{"formula": "SiSeS", "sg": "Pbcm", "case": "Pbcm order with 67% unlike pairs", "xc": "HSE06+D3", "cell volume per atom [Å3/atom]": 28.1}
{"formula": "orthorhombic CaPd5AlGa", "sg": "Cmmm", "xc": "OFR2", "remark": "doubtful: it includes the strain energy of another functional's geometry", "heat of formation [eV atom⁻¹]": -0.70}